Simulation summary

Compound & Symmetry & System & Functional & Remark & Result \\
\hline
bare Mo(110) & - & reaction [C4H7O]* + MoCl5 → Cl* + [C4H7O]MoCl4* at a full inhibitor layer of butanal (bound by butanal → C4H7O* + ½ H2; 5.9 per nm²), 1.54 nm² cell, gas at 10 Pa & transition-state theory on r2SCAN+rVV10 & not checked against measurements; each molecule is taken to wait as the bound ion; no saddle was found; the adsorbed precursor is ionized, so this holds only at about one per cell; the product can fall back, so it assumes a further step that takes 1 s; the products lie above the transition state; with estimated vibrations & lg(r_net / s⁻¹) per site, competing pathways excluded, T = 250 °C -15.8; lg(r_net / s⁻¹) per site, competing pathways excluded, T = 400 °C -13.8; lg(r_net / s⁻¹) per site, competing pathways excluded, T = 550 °C -13.8 \\
amorphous In-Zn oxide (In:Zn = 1:3) & - & O atom (bonded to 1 In and 3 Zn; 4.00 Å from the defect) at interstitial H (charge -1; as a hydroxyl; nearest metals Zn at 2.3 Å, Zn at 2.4 Å, In at 2.7 Å, Zn at 2.7 Å and Zn at 2.8 Å) & HSE06 on r2SCAN geometries & such values missed their lab check; a learned potential made the glass; it may ionize in a larger cell; metals trap two of the electrons, and in HSE06 such forms are almost never as stable as charge +1 & ¹⁷O quadrupolar coupling constant C_Q 3.40 MHz \\
Si2ON2 & Cmc21 & Rh on Si's site & DD-RSH-CAM & - & Rh–O nearest-neighbour bond length for charge -1 1.94 Å; distance of the Rh atom from the lattice site, charge -1 0.38 Å; Rh–O nearest-neighbour bond length for charge -2 1.98 Å; distance of the Rh atom from the lattice site, charge -2 0.27 Å; Rh–N nearest-neighbour bond length for charge -3 2.04 Å; distance of the Rh atom from the lattice site, charge -3 0.70 Å \\
gas-phase reaction Ru(CH2CHCH2)2(cod) → Ru(cyclo[CH2CH2CHCHCH2CHCHCH])(CH2CHCH2) + CH3CHCH2 & - & cod: 1,5-cyclooctadiene & RPBE//PBE0-D3(BJ) & not checked against measurements & ΔH_r(T = 298 K) 38.7 kJ mol⁻¹ \\
RhAl & Pm-3m & Rh-Al divacancy & DFT-r2SCAN & not checked against measurements & migration volume ΔV_m 1.4 Å3; ν_0 (Vineyard) 110 THz; magnitude of the imaginary frequency at the saddle point 3.7 THz \\
SiF(OSiH3)3 + NH3 reaction yielding HF + Si(NH2)(OSiH3)3 in water & - & 1 M undissociated species in pure water, implicit solvent only & LC-ωPBE-D3(BJ)/SMD//B3LYP-D4 & checked against only a few measurements; the continuum hydrates HF too weakly & free-energy change ΔG from reactants to products at 25 °C 71.0 kJ mol⁻¹ \\
reaction BC* → B* + C* on Si-terminated tetragonal MoSi2(112) & - & - & optB88-vdW//rev-vdW-DF2 & not checked against measurements; the surface itself rearranges; an adsorbed atom has sunk below the surface & surface reaction energy ΔE, each adsorbate in its own cell 0.78 eV \\
isolated Cu adatom on two pseudomorphic Co layers grown on Cu(111) & - & - & transition-state theory on PBEsol & not checked against measurements; the added element's arrangement is assumed & single-path hopping rate in the most favorable direction at 25 °C 6.2e+10 s⁻¹ \\
the aqueous cleavage of the Ge-Ge bond of GeH3-GeH3 (a cluster model of germanium) by HF2⁻ & - & 3 further explicit waters, etchant at 1 mol/L, direct path with no adduct & PBE0-D3(BJ)/SMD//B3LYP-D4 & this method missed its lab check; rough, as its top isn't a saddle; ωB97M-V's barriers for Ge and SiGe are far above those from measured etch rates & largest free energy barrier at 25 °C measured from the reactants or any preceding minimum 151.0 kJ mol⁻¹; log10 of the reaction rate per bond in 1/s from the Eyring equation at 25 °C with 1 M etchant -13.7 \\
Al3Pt2 & No. 164 & 0.2 atomic percent excess aluminum & RPBE + transition-state theory with r2SCAN vibrations & the same calculation in r2SCAN missed its lab check on diffusion in compounds; a lower path may exist & E_a of Al net-transport diffusivity (not tracer) at 300 °C, ⊥ c 1.65 eV; common logarithm of the basal-plane net-transport diffusivity (not the tracer value) of aluminum in cm²/s at 100 °C -24.7; common logarithm of the basal-plane net-transport diffusivity (not the tracer value) of aluminum in cm²/s at 300 °C -16.9; common logarithm of the basal-plane net-transport diffusivity (not the tracer value) of aluminum in cm²/s at 400 °C -14.8 \\
O–Se pair (neutral atoms, isolated) & - & collision: head-on, energy: CM frame, electronic state: lowest found & scalar-relativistic r2SCAN & not checked against measurements & minimum approach distance at an energy of 1000 eV 0.4091 Å; minimum approach distance at an energy of 3000 eV 0.2637 Å \\
Si(100)-(2×1) with two F atoms per dimer, one at each end & - & N atom (bonded to 2 C, and to Si of the surface) of intact adsorbed pyridine, adsorbate coverage of 0.85 per nm² & r2SCAN+rVV10 & at best metastable, as a reacted form is lower & distance from N to its nearest bonded C neighbour 1.34 Å; distance from N to its farthest bonded C neighbor 1.35 Å; nitrogen–silicon bond distance to the surface 1.93 Å; vertical distance above the highest heavy atom of the adsorbate-free surface 0.3 Å \\
gas-phase reaction Mo(OMe)6 + H2O → Mo(OH)(OMe)5 + MeOH & - & - & transition-state theory on r2SCAN-D4//PBE0-D3(BJ) & not checked against measurements; the barrier from the reactants' complex may be much higher & log10 of the pseudo-first-order rate coefficient (s⁻¹) at 200 °C under 100 Pa of the co-reactant -4.3; log10 of the pseudo-first-order rate coefficient (s⁻¹) at 300 °C under 100 Pa of the co-reactant -3.3; log10 of the pseudo-first-order rate coefficient (s⁻¹) at 400 °C under 100 Pa of the co-reactant -2.5 \\
the gas-phase reaction HfCp2Me2 + HF → HfCpMe2F + CpH & - & - & PBE0-D3(BJ) & - & imaginary frequency of the transition state (absolute value) 610 1/cm; internuclear distance of the partially broken F-H bond in the activated complex 1.132 Å; internuclear distance of the partially broken Hf-C bond in the activated complex 3.689 Å; C-H distance of the forming bond at the TS 1.439 Å; Hf-F distance of the forming bond at the TS 2.147 Å \\
breaking of the Ge-Si bond in a cluster model of SiGe, Ge(OH)2F-SiH3, on reaction with HF2⁻ in the aqueous phase & - & with 3 extra explicit water molecules and 1 M etchant, via an associative route & ωB97M-V/SMD//B3LYP-D4 & this method missed its lab check & Gibbs free energy of the reactant complex relative to the separated reactants at 25 °C 15.9 kJ mol⁻¹; G_rel of the Ge–F bond-forming, H-transfer transition state TS1 (25 °C, zero at separated reactants) 27.6 kJ mol⁻¹; ΔG(INT1, adduct) at 25 °C relative to separated reactants 6.0 kJ mol⁻¹; ΔG(TS2, Ge–F formation + H transfer) vs. separated reactants at 25 °C 58.2 kJ mol⁻¹; free energy of intermediate 2 (an adduct) with respect to the isolated reactants at 25 °C 24.3 kJ mol⁻¹; Gibbs free energy change from the isolated reactants to transition state 3 (germanium–silicon bond scission) at 25 °C 152.3 kJ mol⁻¹ \\
α-cristobalite SiO2(101) with 4.9 single silanols per nm² & - & reaction O-H* + SiH4 → O-SiH3* + H2 (first ligand exchange), 1.63 nm² cell & HSE06-D3(BJ)//r2SCAN+rVV10 & not checked against measurements & adsorption energy prior to reaction, negative for binding -0.27 eV; net reaction energy including product desorption, from separated reactants to separated products -0.85 eV; reaction energy from separated reactants to adsorbed products, before desorption -0.93 eV; desorption energy of the gaseous product 0.08 eV \\
As2Se3 & C2/m & interstitial Cl & r2SCAN+rVV10 & - & Bader charge on Cl for defect charge state q = +1 -0.36 e; Bader charge on Cl for defect charge state q = -1 -0.61 e \\
polar Pca2₁ phase of ZrO2 with 3.12 cat.% Ni and compensating vacancies on 1.56% of O sites & - & 0 GPa, one Zr31NiO63 quasirandom supercell, spatially uniform +P to −P switching, cross-plane oxygen motion through Pbcm & r2SCAN+rVV10 & not checked against measurements & activation barrier for ferroelectric switching 129.8 meV per formula unit; total energy change on polarization reversal with the dopant configuration frozen 0.0 meV per formula unit; spontaneous polarization P_s (half the switched charge along c) 66.3 μC/cm2 \\
α-Al2O3 (0001), clean surface & - & ligand transfer O* + SiF4 → O-SiF3* + F*, which hands F to a top Al atom (originally bonded to 3 O), simulation cell with a 1.37 nm² cross-section parallel to the surface & RPBE//r2SCAN+rVV10 & not checked against measurements; the saddle may be that of another motion & reaction barrier with respect to the adsorbed reactant 0.34 eV; saddle-point energy relative to the separated reactants -0.86 eV; barrier height for the reverse reaction 1.22 eV \\
amorphous InGaZnO4 & - & O atom (of a hydroxyl; neighbours In at 2.05 Å (which has 5 O), In at 2.15 Å (6 O); H at 0.999 Å; 1.0 Å from the defect) at an O vacancy holding two H (charge +2; as one H on metal and a hydroxyl; the missing O was bonded to 3 In and 1 Zn; nearest metals Zn at 1.7 Å, In at 2.2 Å, In at 2.3 Å, In at 2.5 Å and Zn at 3.0 Å) & LAK ΔSCF on r2SCAN geometries & a learned potential made the glass; without the cell's charged background, about 0.2 eV higher per unit of positive charge & oxygen 1s core-level binding energy minus its mean value in the film without defects 0.61 eV \\
Ru(0001) with a quarter monolayer of atomic oxygen adsorbed at hcp hollows in a (2×2) arrangement & - & C atom (bonded to H, 2 C and Hf; one of 10 alike) of intact adsorbed HfCp2Cl2, adsorbate coverage of 0.99 per nm² & PBEsol ΔSCF on r2SCAN+rVV10 geometries & not checked against measurements & core-level C 1s binding-energy shift (relative to C bonded to H, 2 C and Hf in gaseous HfCp2Cl2, after adding the adsorbate-free surface's work function) -0.92 eV \\
TiCl4 at the OH-terminated 4H-SiC(0001) surface, one OH per topmost Si & - & adsorbed without dissociation, 1.02/nm² & r2SCAN+rVV10 & an idealized termination & Q_Bader(adsorbate), net 0.01 e; vacuum level shift upon adsorption 0.04 eV \\
CTa & No. 225 & vacancy-mediated Co diffusion, on the C sublattice, in a pair with one C vacancy & HSE06 on r2SCAN geometries & not checked against measurements; a hybrid on so coarse a k-mesh is unreliable in a metal; activation energies built on it missed their lab check & migration barrier in all three dimensions 2.70 eV \\
V–Ir pair (neutral atoms, isolated) & - & collision: head-on, energy: CM frame, electronic state: lowest found & scalar-relativistic LDA & not checked against measurements & minimum approach distance at an energy of 300 eV 0.845 Å; minimum approach distance at an energy of 1000 eV 0.635 Å; minimum approach distance at an energy of 3000 eV 0.456 Å \\